First-principles data

| compound | space group | case | theory | Bader charge of O (mean over 4 atoms 1.7 Å from the defect's centre) [e] | Bader charge of Si (mean over 4 atoms 3.1 Å from the defect's centre) [e] | Bader charge of O (mean over 4 atoms 3.5 Å from the defect's centre) [e] | Bader charge of O (mean over 2 atoms 3.6 Å from the defect's centre) [e] | Bader charge of O (one atom 4.0 Å from the defect's centre) [e] | Bader charge of Si (one atom 4.9 Å from the defect's centre) [e] |
|---|---|---|---|---|---|---|---|---|---|
| α-quartz SiO2 | #154 | Ge on the Si site (Ge_Si), net charge 0 e | r²SCAN | -1.46 | 3.25 | -1.63 | -1.63 | -1.63 | 3.26 |